Zn3GaO4 [I-42m], neutral H interstitial, 32-atom cell; DFT-HSE06; near-Fermi-level density of states (DOS, window half-width ≈ 0.4 eV): 0.079 states/eV per atom
CaNi2In2 [I4/mmm, No. 139], neutral Ca antisite on the Ni site, 25-atom cell, from the pure elements; DFT-r2SCAN (remark: doubtful: the cell, or its vacuum, may be too small for this result); E_f: 1.01 eV
Bi3Te2S [P-3m1, No. 164], Ru replacing Bi (next to 3 S), 1 in 18; r²SCAN+D3(BJ) (remark: doubtful); substitutional energy: 0.82 eV
Cu2HfSe2Te [C2/m], (110) surface, 7.7 Å film; r²SCAN+rVV10 (remark: doubtful: it includes the strain energy of another functional's geometry); surface formation energy: 0.67 J m⁻²